Computed values

crystal  case  method  remark  result
Ir(C2H4)2(acac)(ads) → Ir(C2H4)2(ads) + acac(ads) on Ir(111)  acac: acetylacetonate  harmonic transition-state theory on r²SCAN+rVV10//rev-vdW-DF2  the same calculation in rev-vdW-DF2 missed its lab check on barriers; it probably has a faster way to split; DFT didn't follow the whole path  log10(k_1/s⁻¹), forward step, T = 200 °C 8.6; log10(k_1/s⁻¹), forward step, T = 300 °C 9.4; log10(k_1/s⁻¹), forward step, T = 400 °C 10.0; log10 of the reverse rate constant in s⁻¹ at 300 °C, per site at unit coverages 2.5; log10 of the reactive sticking coefficient at 300 °C 0.0
wurtzite Al0.75Sc0.25N alloyed with Zn at 4.17% of the metal sites and O at 4.17% of the non-metal sites  zero stress, single Al34Sc12Zn2N46O2 SQS, homogeneous polarization switching via the nonpolar h-BN-like phase  r2SCAN meta-GGA  the same calculation in r2SCAN+rVV10 missed its lab check; real films switch at far lower fields  intrinsic coercive field from the maximum slope of the switching path, forward 19.5 MV/cm; intrinsic switching field from the maximum slope of the energy path, backward 18.8 MV/cm